Simulation summary

## InLa₃Sn₃ in No. 2, neutral La-site vacancy (8-fold site), 28-atom cell, from the pure elements
PET-OMat-S (machine-learned potential) results
energy of formation: 2.55 eV

## Ga₃Pt₄SbSr₂ in No. 115, neutral Pt-site vacancy (site 1 of 3), 30-atom cell, from the pure elements
DFT-PBEsol results
energy of formation: 1.22 eV

## AuCaCuGe₂(100) surface in No. 119, 6.3 Å film
PET-OMAD-S (machine-learned potential) results
E_surf: 0.93 J m⁻²

## O₈Sr₆Ti in No. 225, Ba atom occupying a Sr lattice site, 1 in 12
DFT-PBEsol results
unit-cell parameter a: 10.01 Å
⟨d⟩ from the doped site to its 6 NNs: 2.594 Å
volume change per atom: 1.684 %

## Nb₂Sb₁₂Te₂₁ in No. 1, close pair
rVV10 results
net spin magnetization integrated over the cell: 2 μB
largest local spin magnetic moment μ_spin: 0.679 μB
defect–defect interaction energy (negative if attractive): -0.228 eV

## MoO₄Zr in No. 141
DFT-PBEsol results
softest optical mode frequency at q = 0 (negative if unstable): -88.26 cm-1

## caesium hexachloroplumbate(IV) in No. 164, (101̄0) facet, 12.6 Å film
N12 results
E_surf: 0.04 J m⁻²

## Ni₂PdSe₂ in No. 12, neutral Ni-site vacancy, 40-atom cell
r2SCAN+rVV10 results
DOS within ~0.4 eV of EF: 0.706 states/eV per atom

## Fe₂Ir₃Zn(101) surface in No. 123, 7.8 Å film
DFT-PBEsol results
average nearest-neighbor distance: 2.500 Å
height difference between the highest and lowest nuclei in the film: 6.584 Å
shortest nearest-neighbor distance: 2.406 Å

## ZnInGa in C2/m, (001) surface, 17.9 Å film
DFT-PBEsol results
DOS within ~0.2 eV of EF: 0.381 states/eV per atom

## β-MoGe2 in I4/mmm, Cd substituting for Mo, 1 in 9
DFT-HSE06 results
ΔE_sub: 3.86 eV

## Ir4Co5, (110) film, about 11 Å thick ({100} on the underlying cubic axes), with Ru for the outermost Co
DFT-HSE06 results
total magnetic moment per atom: 1.00 μB/atom

## KGaTe2 in C2/m
DFT-r2SCAN results
unit-cell parameter a: 7.239 Å
length of lattice vector b: 4.182 Å
c: 8.587 Å
ρ: 4.846 g/cm3
average nearest-neighbor distance: 3.033 Å
mean interatomic distance between potassium and its 6 nearest neighbouring atoms: 3.522 Å

## LaIrGe2 in Cmcm, (001) surface, 8.7 Å film
rev-vdW-DF2 results
DOS within ~0.2 eV of EF: 0.623 states/eV per atom

## S₃Se₂Sn₄Te₃ in No. 8, Fe atom occupying a Sn lattice site (next to 3 S, 2 Se and 1 Te), 1 in 8
MACE-MPA-0 (machine-learned potential) results
ΔE_sub: -0.19 eV

## AgAu₃Cu₂ in No. 123
DFT-HSE06 results
calculated E_gap: 0.00 eV

## GaInO₃ II, Na atom occupying an In lattice site, 1 in 6
DFT-PBEsol results
ΔE_sub: 4.16 eV

## Nb₅Ta₄ in No. 139
SOGGA results
remark: doubtful: it includes the strain energy of another functional's geometry
formation energy: 0.01 eV atom⁻¹

## Sr2Ni4Mg5Zn in Cmmm
DFT-r2SCAN results
volume per atom: 19.8 A^3/atom

## Hf₂PdSi₂(100) surface in No. 71, 5.7 Å film
DFT-HSE06 results
calculated E_gap: 0.00 eV

## dititanium trisulfide in No. 163
r2SCAN-L results
DOS within ~0.4 eV of EF: 0.667 states/eV per atom

## N₆NbTi₄Zr in No. 156, neutral Zr-on-Ti antisite defect (site 1 of 4), 48-atom cell
DFT-r2SCAN results
remark: doubtful: the cells may differ in a second way, such as a distortion that only some of them made, so their differences needn't come from the stated change
largest displacement magnitude among host-lattice atoms: 0.140 Å

## AsGa₄P₃ in No. 6, neutral P-site vacancy (site 2 of 6), 32-atom cell
DFT-r2SCAN results
avg. 1NN radial relaxation around the defect (+ outward, − inward): -0.115 Å
largest displacement magnitude among host-lattice atoms: 0.448 Å

## ScZn₆Zr₂(101̄0) surface in No. 191, 6.4 Å film
vdW-DF2 results
DOS within ~0.2 eV of EF: 0.977 states/eV per atom